First-principles data

r2SCAN+rVV10 predicts that Ba2ZnGe2OS6 in P-421m has a magnetic moment of 0.0 μB/atom. DFT (r2SCAN) predicts that the (41-50) MoW6 surface in R-3, No. 148 has a work function of 4.3 eV. DFT (r2SCAN) gives rhombohedral BTO a calculated band gap of 2.9 eV. Measurements on BaTiO3 (P4mm) find a band gap of 3.2 eV (undoped). DFT (r2SCAN) predicts that LaGeSb in Cmcm has a phonon-limited resistivity at 300 K along the best direction in r2SCAN of 13.11 μΩ cm, a ratio of the highest to the lowest resistivity by direction in r2SCAN of 12.77, a phonon-limited resistivity at 77 K by Ziman's formula in r2SCAN of 4.02 μΩ cm, a rise of the phonon-limited resistivity with temperature at 300 K in r2SCAN of 0.351 % per K, a Drude lifetime of the electrons at 300 K in r2SCAN of 11.4 fs and a plasma energy in r2SCAN of 4.42 eV. DFT (r2SCAN) gives orthorhombic nickel monosilicide in Pnma, No. 62 a resistivity at 300 K of a square wire 8 nm wide in r2SCAN of 16.8 μΩ cm. DFT (r2SCAN) gives YCa2O3 in Immm, No. 71 a volume of 14 Å³/atom. AMSET without the carriers' screening of phonons (r2SCAN's bands fitted to HSE06's, with spin-orbit coupling) gives CsTe4Se2 in P1 a share of polar phonons in the pure crystal's scattering of holes at 600 K of 91 %, a ratio of the best axis's peak power factor with holes at 600 K by AMSET to the worst axis's at that doping of 1.8, a peak power factor with holes at 600 K by AMSET along the best axis of 1.6 μW/(cm K²), a conductivity with 10¹⁹ holes per cm³ at 600 K by AMSET of 2 S/cm and a mobility with 10¹⁹ holes per cm³ at 600 K by AMSET of 1 cm²/(V s). DFT (r2SCAN) predicts that Ru2Y5 in C2/c, No. 15 has a volume of 26 Å³/atom. r2SCAN+rVV10 predicts that ZnBiRbTe3 in Cmcm, No. 63 has a formation energy of -0.7 eV/atom. Boltzmann equation in r2SCAN predicts that Al4Ti8C3O in P-3m1, No. 164 has a share of the lattice thermal conductivity that is tunnelling between modes at 300 K by the Boltzmann equation in r2SCAN of 0.86 % and a mean width of the phonons, as a share of their frequency, at 300 K by the Boltzmann equation in r2SCAN of 0.56 %. DFT (r2SCAN) predicts that the (221) B2 GaCo surface has a surface energy of 1.8 J/m2. DFT (r2SCAN) gives MnFeAs in P-62m a bulk modulus of 84 GPa. DFT (r2SCAN) predicts that Al2Ge2O7 in C2/c, No. 15 has a density of 4.10 g/cm³, an energy above competing phases of 28 meV/atom and a cohesive energy of 5.64 eV/atom. DFT (r2SCAN) predicts that TaLi8O6 in P-1, No. 2 has a calculated Kane energy of the transition across the least direct gap of 0.00 eV. G0W0 with spin-orbit coupling predicts that aluminum arsenite in R-3, No. 148 has a calculated band gap of 6.5 eV. Boltzmann equation in the hybrid HSE06 predicts that Sr2SF2 in P-3m1, No. 164 (temperature: 300) has a mean lattice thermal conductivity at 300 K by the Boltzmann equation in HSE06 of 4.45 W/(m K), a lattice thermal conductivity in its worst direction at 300 K by the Boltzmann equation in HSE06 of 4.21 W/(m K), a ratio of the best direction's lattice thermal conductivity to the worst's at 300 K by the Boltzmann equation in HSE06 of 1.17, a mean width of the phonons, as a share of their frequency, at 300 K by the Boltzmann equation in HSE06 of 2.89 % and a share of the lattice thermal conductivity that is tunnelling between modes at 300 K by the Boltzmann equation in HSE06 of 4.09 %. Ziman's formula (on r2SCAN's electron-phonon coupling, with PBEsol's spin-orbit correction) gives WSi in P213, No. 198 (spin-orbit: if heavy) a rise of the phonon-limited resistivity with temperature at 300 K in r2SCAN, with any correction for spin-orbit coupling of 0.358 % per K. r2SCAN with the coupling to phonons predicts that AgCu7 in Fm-3m, No. 225 has a Sommerfeld coefficient γ in r2SCAN of 6.08 mJ/(mol K²). DFT (r2SCAN) predicts that Al2ScCON in R-3m, No. 166 has a bulk modulus of 192 GPa. isotropic Eliashberg theory in r2SCAN gives In3La in Pm-3m, No. 221 (spin-orbit: if heavy) a superconducting temperature by isotropic Eliashberg theory in r2SCAN, with any correction for spin-orbit coupling of 1.4 K. DFT (r2SCAN) predicts that Al4FeSi in I4/mcm, No. 140 has a bulk modulus of 117 GPa. hybrid DFT (HSE06) gives Zn3MgSe4 in I-42m, No. 121 a lattice thermal conductivity in its best direction at 300 K by the Boltzmann equation in HSE06 of 12.99 W/(m K). hybrid DFT (HSE06) gives TaBiCaO5 in Pbca, No. 61 a volume of 14 Å³/atom. DFT (r2SCAN) gives Cu6Sn5 in C2/c a magnetic moment of 0.0 μB/atom.